Calculations on the reaction CCTBA → Co2(CO)5(C6H10)* + CO (CCTBA = dicobalt hexacarbonyl tert-butylacetylene) at a full inhibitor layer of (dimethylamino)trimethylsilane (bound by SiMe3(NMe2) + H* → SiC3H9* + C2H7N; 0.7 per nm²) on SiOCH model surface of methylated a-SiO2 (2.8 Si-CH3/nm², 1.4 OH/nm²) (1.45 nm² cell, gas at 10 Pa) with transition-state theory on r2SCAN+rVV10 (remark: not checked against measurements; one patch of a glass that a learned potential made; the slab may have a lower form; with estimated vibrations) yield a log10 of the net rate per site in s⁻¹, ignoring competing reactions (150 °C) of -23.6, a log10 of the net rate per site in s⁻¹, ignoring competing reactions (250 °C) of -19.8 and a log10 of the net rate per site in s⁻¹, ignoring competing reactions (350 °C) of -17.2.

Calculations on the reaction O-H* + Hf(NMe2)4 → O-Hf(NMe2)3* + HNMe2 (Hf(NMe2)4 = tetrakis(dimethylamido)hafnium) at a full inhibitor layer of octylphosphonic acid (bound by OctPO3H2 + OH* → PC8H17O3* + H* + H2O; 5.0 per nm²) on a-HfO2 with an OH site density of 6.7 sites/nm² (1.19 nm² cell, gas at 10 Pa) with transition-state theory on HSE06-D3(BJ)//r2SCAN+rVV10 (remark: not checked against measurements; from a constrained structure, not a true saddle; one patch of a glass that a learned potential made; the final products' energy is unknown; the reference layer relaxed to a lower form; with estimated vibrations) yield a log10 of the net rate per site in s⁻¹, ignoring competing reactions (150 °C) of -187.9, a log10 of the net rate per site in s⁻¹, ignoring competing reactions (250 °C) of -153.0 and a log10 of the net rate per site in s⁻¹, ignoring competing reactions (350 °C) of -129.3.

With transition-state theory on optB88-vdW//r2SCAN+rVV10, we obtain for the reaction Ni(dmap)2 → Ni(dmap)* + dmap* (Ni(dmap)2 = bis(1-dimethylamino-2-propoxo)nickel) on clean Ru(0001) surface (1.57 nm² cell, gas at 10 Pa) (remark: r2SCAN+rVV10 missed its lab check on sticking probabilities; the adsorbed molecule has a nearly broken bond; the saddle may be that of another motion) a log10 of the net rate per site in s⁻¹, ignoring competing reactions (150 °C) of 4.2, a log10 of the net rate per site in s⁻¹, ignoring competing reactions (250 °C) of 4.2, a log10 of the net rate per site in s⁻¹, ignoring competing reactions (350 °C) of 4.1 and a log10 of the net rate per site in s⁻¹, ignoring competing reactions (450 °C) of 4.1.

Calculations on the reaction Hf(OiPr)4 → C12H27HfO4* + H* (by C-H scission; Hf(OiPr)4 = tetraisopropoxohafnium) at a full inhibitor layer of acetylacetone (enol) (bound by Hacac → C5H7O2* + ½ H2; 2.7 per nm²) on clean Cu(111) surface (1.48 nm² cell, gas at 10 Pa) with transition-state theory on r2SCAN+rVV10 (remark: not checked against measurements; a product has no bond to the surface, and might desorb; an unconfirmed saddle; assumes that the H is carried off; the inhibitors move aside, over an unknown barrier; with estimated vibrations) yield a log10 of the net rate per site in s⁻¹, ignoring competing reactions (150 °C) of -2.3, a log10 of the net rate per site in s⁻¹, ignoring competing reactions (250 °C) of -2.6 and a log10 of the net rate per site in s⁻¹, ignoring competing reactions (350 °C) of -2.7.